Computed values

compound  space group  functional  remark  result
paracostibite (cobalt antimony sulfide)  -  r²SCAN + spin-orbit coupling  The undoped crystal's own electrons and holes change the coefficient by 10 μV/K or more up to 10¹⁹ per cm³ at 600 K and up to 10²⁰ at 900 K, and the second set's often at heavier doping and lower temperature too. Those values, of which some even have their sign reversed, hang on the gap, and on giving electrons and holes the same relaxation time. r2SCAN usually makes a gap too narrow. HSE06 gives these bands a gap of 1.32 eV  intrinsic thermopower at room temperature with a scattering rate proportional to the density of states -282 uV/K; intrinsic thermopower at 600 K with a scattering rate proportional to the density of states -218 uV/K; intrinsic thermopower at 900 K with a scattering rate proportional to the density of states -141 uV/K
BaIrP  P213  r²SCAN + spin-orbit coupling  The undoped crystal's own electrons and holes change the coefficient by 10 μV/K or more up to 10²¹ per cm³ at 300 K, up to 10²¹ at 600 K and up to 10²¹ at 900 K, and the second set's often at heavier doping and lower temperature too. Those values, of which some even have their sign reversed, hang on the overlap, and on giving electrons and holes the same relaxation time. r2SCAN can close a real gap. HSE06 gives these bands no gap  intrinsic thermopower at room temperature with a scattering rate proportional to the density of states -27 uV/K; intrinsic thermopower at 600 K with a scattering rate proportional to the density of states -36 uV/K; intrinsic thermopower at 900 K with a scattering rate proportional to the density of states -45 uV/K
ScCuSrSe3  P21/m  HSE06 + spin-orbit coupling  -  intrinsic thermopower at 600 K with a scattering rate proportional to the density of states -604 uV/K; intrinsic thermopower at 900 K with a scattering rate proportional to the density of states -492 uV/K
Cu2CdSnSe2S2  C2  r²SCAN + spin-orbit coupling  The undoped crystal's own electrons and holes change the coefficient by 10 μV/K or more up to 10¹⁹ per cm³ at 300 K, up to 10²⁰ at 600 K and up to 10²⁰ at 900 K, and the second set's often at heavier doping and lower temperature too. Those values, of which some even have their sign reversed, hang on the gap, and on giving electrons and holes the same relaxation time. r2SCAN usually makes a gap too narrow. HSE06 gives these bands a gap of 0.83 eV  intrinsic thermopower at room temperature with a scattering rate proportional to the density of states -137 uV/K; intrinsic thermopower at 600 K with a scattering rate proportional to the density of states -67 uV/K; intrinsic thermopower at 900 K with a scattering rate proportional to the density of states -48 uV/K
Bi2Rh  P-1  HSE06 + spin-orbit coupling  -  intrinsic thermopower at room temperature with a scattering rate proportional to the density of states -8 uV/K; intrinsic thermopower at 600 K with a scattering rate proportional to the density of states -8 uV/K; intrinsic thermopower at 900 K with a scattering rate proportional to the density of states -6 uV/K
HgMgSeS  R3m  r²SCAN + spin-orbit coupling  The undoped crystal's own electrons and holes change the coefficient by 10 μV/K or more up to 10¹⁸ per cm³ at 900 K, and the second set's often at heavier doping and lower temperature too. Those values hang on the gap, and on giving electrons and holes the same relaxation time. r2SCAN usually makes a gap too narrow. HSE06 gives these bands a gap of 1.12 eV  intrinsic thermopower at 600 K with a scattering rate proportional to the density of states -586 uV/K; intrinsic thermopower at 900 K with a scattering rate proportional to the density of states -386 uV/K
CaB2C2  I4/mcm  HSE06 + spin-orbit coupling  -  intrinsic thermopower at 600 K with a scattering rate proportional to the density of states -360 uV/K; intrinsic thermopower at 900 K with a scattering rate proportional to the density of states -295 uV/K
RhAgGeS4  Imma  r²SCAN + spin-orbit coupling  The undoped crystal's own electrons and holes change the coefficient by 10 μV/K or more up to 10¹⁹ per cm³ at 900 K, and the second set's often at heavier doping and lower temperature too. Those values hang on the gap, and on giving electrons and holes the same relaxation time. r2SCAN usually makes a gap too narrow. HSE06 gives these bands a gap of 1.52 eV  intrinsic thermopower at 600 K with a scattering rate proportional to the density of states -685 uV/K; intrinsic thermopower at 900 K with a scattering rate proportional to the density of states -488 uV/K